ωB97X-D3(BJ) gives the product complex of the gas-phase protolysis MoCp2Cl2 + HI → MoCp2ClI + HCl (singlet) a Mo-Cl distance (bond that the reaction breaks) of 4.33 Å, a Mo-Cl Mayer bond order (bond that the reaction breaks) of 0.03, a H-I distance (bond that the reaction breaks) of 2.45 Å, a H-I Mayer bond order (bond that the reaction breaks) of 0.13, a Mo-I distance (bond that the reaction forms) of 2.76 Å and a Mo-I Mayer bond order (bond that the reaction forms) of 0.90.